DFT results

Formula	Space group	System	Theory	Average κL (PBEsol, 300 K) [W/(m·K)]	expt.
delafossite RhCuO2	R-3m	temperature: 300	Boltzmann equation in PBEsol	63.29	-
NbCoO4	I4_1md	temperature: 300	Boltzmann equation in PBEsol	10.55	-
delafossite CuAlO2	R-3m	temperature: 300	Boltzmann equation in PBEsol	58.4	thermal conductivity = 3.5 W/(m K) (delafossite, 298 K, bulk material)
sulvanite-type NbCu3Te4	-	temperature: 300	Boltzmann equation in PBEsol	5.50	-
ScCuS2	P3m1	temperature: 300	Boltzmann equation in PBEsol	5.47	-
delafossite copper(I) gallium oxide	R-3m	temperature: 300	Boltzmann equation in PBEsol	26.8	-
ThBaN2	P6_3/mmc	temperature: 300	Boltzmann equation in PBEsol	4.34	-